bare h-La<sub>2</sub>O<sub>3</sub>(0001), S atom (bonded to H and C, and to La of the surface) of intact adsorbed EtSH, coverage 0.83 per nm² by HSE06 ΔSCF on r²SCAN+rVV10 geometries (remark: not checked against measurements; at best metastable, as a reacted form is lower; a little less sure, as it converged slowly) -> S 2p3/2 core-level shift relative to S bonded to H and C in gas-phase ethanethiol -0.60 eV
adsorbate-free Co(0001), S atom (bonded to H and C, and to 2 Co of the surface) of intact adsorbed PhSH, coverage 1.19 per nm² by r²SCAN ΔSCF on r²SCAN+rVV10 geometries (remark: not checked against measurements; at best metastable, as a reacted form is lower) -> core-level S 2p3/2 binding-energy shift (relative to S bonded to H and C in gaseous PhSH, after adding the adsorbate-free surface's work function) -0.40 eV, initial-state part of the S 2p3/2 shift (relative to S bonded to H and C in gaseous PhSH, after adding the adsorbate-free surface's work function) 2.66 eV, final-state (screening) part of the S 2p3/2 shift (relative to S bonded to H and C in gaseous PhSH, after adding the adsorbate-free surface's work function) -3.06 eV
bare (100) face of TiN, S atom (in OS; bonded to O, and to Ti of the surface) of reacted SOCl2 (split into OS (on Ti) and 2 × Cl (on Ti)), coverage 0.86 per nm² by r²SCAN ΔSCF on r²SCAN+rVV10 geometries (remark: not checked against measurements; other products may be lower) -> work-function-corrected S 2p3/2 binding-energy shift (φ of the adsorbate-free surface added) relative to S coordinated by O and 2 Cl in the free SOCl<sub>2</sub> molecule -9.78 eV, initial-state part of the S 2p3/2 shift (relative to S bonded to O and 2 Cl in gaseous SOCl2, after adding the adsorbate-free surface's work function) -6.29 eV, final-state (screening) part of the S 2p3/2 shift (relative to S bonded to O and 2 Cl in gaseous SOCl2, after adding the adsorbate-free surface's work function) -3.49 eV
amorphous HfO<sub>2</sub> with a surface OH density of 6.7 nm⁻², S atom (in a molecule with no bond to the surface; bonded to 3 O and C) of intact adsorbed MeSO3H, coverage 0.84 per nm² by HSE06 ΔSCF on r²SCAN+rVV10 geometries (remark: not checked against measurements; one small patch, and a learned potential made the glass; at best metastable, as a reacted form is lower) -> S 2p3/2 core-level shift (CLS) referenced to S with 3 O and one C as bonded neighbors in the free methanesulfonic acid molecule -1.57 eV
(101)-oriented α-cristobalite SiO<sub>2</sub> with surface concentrations of 2.4 × 10¹⁴ OSi(CH3)3/cm² and 2.4 × 10¹⁴ OH/cm², S atom (in O2S; bonded to 2 O, and to C of the surface) of reacted SO2 (turned into CH3O2S (with CH3 from the slab, on Si)), coverage 0.61 per nm² by r²SCAN ΔSCF on r²SCAN+rVV10 geometries (remark: not checked against measurements; one of several forms of this termination; other products may be lower) -> E<sub>B</sub>(S 2p3/2) − E<sub>B</sub>(S 2p3/2 of S bonded to 2 O in gas-phase SO<sub>2</sub>) -3.31 eV, initial-state contribution to the S 2p3/2 core-level shift relative to S bonded to 2 O in gas-phase SO<sub>2</sub> -1.63 eV, S 2p3/2 final-state shift (screening part only) vs. S bonded to 2 O in SO<sub>2</sub>(g) -1.68 eV
hydroxyl-covered anatase TiO<sub>2</sub>(001) with a terminal OH density of 4.7 × 10¹⁴ cm⁻², S atom (in CH3O3S; bonded to 3 O and C) of the adsorbed product of the step OH* + MeSO3H → O3SMe* + H2O, coverage 0.78 per nm² by PBEsol ΔSCF on r²SCAN+rVV10 geometries (remark: not checked against measurements; the real surface's full reconstruction is left out; the product may have lower forms) -> S 2p3/2 core-level shift (CLS) referenced to S with 3 O and one C as bonded neighbors in the free methanesulfonic acid molecule -0.86 eV
dimerized Si(100) (2×1) fully covered by NH<sub>2</sub>/H pairs, one per dimer, with the NH<sub>2</sub> groups in line along one side of the row, S atom (in F4S, which has no bond to the surface; bonded to 4 F) of reacted SF6 (split into F4S (with no bond to the surface) and 2 × F (on Si)), coverage 0.85 per nm² by PBEsol ΔSCF on r²SCAN+rVV10 geometries (remark: not checked against measurements; other products may be lower; less sure, as electrons probably drifted into a level that the hole pulls down; a charge-transfer final state, so the main line may lie higher) -> E<sub>B</sub>(S 2p3/2) − E<sub>B</sub>(S 2p3/2 of S bonded to 6 F in gas-phase SF<sub>6</sub>) -5.69 eV
clean α-Al<sub>2</sub>O<sub>3</sub>(0001), S atom (bonded to O and Al of the surface) of adsorbed atomic S, coverage 0.73 per nm² by HSE06 ΔSCF on r²SCAN+rVV10 geometries (remark: not checked against measurements; less sure, as electrons probably drifted into a level that the hole pulls down) -> E<sub>B</sub>(S 2p3/2) − E<sub>B</sub>(S 2p3/2 of S bonded to 2 H in gas-phase H<sub>2</sub>S) -2.33 eV
hydroxylated w-ZnO(0001) with a bridging OH coverage of 5.6 nm⁻², S atom (bonded to 2 H, and to Zn of the surface) of intact adsorbed H2S, coverage 0.92 per nm² by PBEsol ΔSCF on r²SCAN+rVV10 geometries (remark: not checked against measurements; the slab has an unscreened polarization field; at best metastable, as a reacted form is lower; a bond of the surface opens) -> E<sub>B</sub>(S 2p3/2) − E<sub>B</sub>(S 2p3/2 of S bonded to 2 H in gas-phase H<sub>2</sub>S) -2.48 eV